DFT results

Compound	Case	Functional	Mean Bader charge on Be atoms [e]	Mean Bader charge on Zr atoms [e]	Mean Bader charge on O atoms [e]
polar orthorhombic (Pca21) ZrO2 with Be on 3.12% of the cation sites and compensating vacancies on 1.56% of the O sites	clamped to the polar phase's (111) plane at +2% biaxial strain, in its own lowest orientation, one quasi-random Zr31BeO63 cell	r2SCAN+rVV10	1.76	2.69	-1.35